Calculated properties

* RuAl (ruthenium monoaluminide) (Pm-3m, cubic), surface step with line direction [001] on the (110) plane, unreconstructed single-layer step, vicinal (210) surface, terrace width 6.3 Å, second most stable edge termination in PBEsol at mid-range chemical potentials, lowest-coordinated atom Ru (CN 8), deficit of 0.5 Al atoms per period relative to bulk and terraces: RPBE on rescaled PBEsol geometries (remark: such dipoles came out smaller than the few measured ones) step dipole moment per period (positive if it lowers the work function) 0.166 D
* NiAl (nickel monoaluminide) (Pm-3m, cubic), [010]-oriented step edge on the aluminum-terminated (100) face, unreconstructed monolayer-high step on vicinal (501) with 14.3 Å wide terraces, second most favorable edge termination in PBEsol at the midpoint of the chemical potential range, 6-fold Al as its least coordinated atom, 0.5 extra Al atoms per step repeat over bulk plus terraces: PBEsol (remark: such dipoles came out smaller than the few measured ones) step dipole moment per period (positive if it lowers the work function) -0.070 D